Simulation summary

Calculations on an unsupported 6-cation-layer (100) slab cleaved from ferroelectric o-HfO2 (Pca21) (polar axis c, 1×2 cell, bare, doped with 1 Si for Hf per 51 Å² cell, dopants in the outermost cation layer) with PBEsol on r2SCAN+rVV10 geometries (remark: not checked against measurements; the doped film is only metastable) yield an energy to dissolve Si, consuming low cristobalite and producing monoclinic HfO2 of -0.010 eV per Si and a doping-induced change in the vacuum level difference (dopant-side surface minus opposite surface) of -0.03 eV.
Calculations on an unsupported 6-cation-layer (100) slab cleaved from ferroelectric o-ZrO2 (Pca21) (polar axis c, 1×2 cell, bare, doped with 1 Si for Zr per 51 Å² cell, dopants in the second cation layer) with r2SCAN+rVV10 (remark: not checked against measurements; includes the doped film's leaving its phase) yield an energy to dissolve Si, consuming low cristobalite and producing monoclinic ZrO2 of 0.095 eV per Si and a doping-induced change in the vacuum level difference (dopant-side surface minus opposite surface) of -0.06 eV.